Task: estimate the r²SCAN ΔSCF result for the complex formed by a nitrogen-site vacancy and a carbon atom occupying a nitrogen lattice site in wurtzite AlN (charge 0, atom: Al with 1 C at 1.86 Å and 2 N at 1.87 Å, 1.9 Å from the defect) (remark: such values missed their lab check, which had only other elements).
Answer: Al 2p core-level binding energy shift from the defect-free crystal -0.48 eV, initial-state contribution to the Al 2p core-level shift relative to the perfect crystal -0.12 eV and screening contribution to the Al 2p binding-energy shift with respect to the pristine crystal -0.36 eV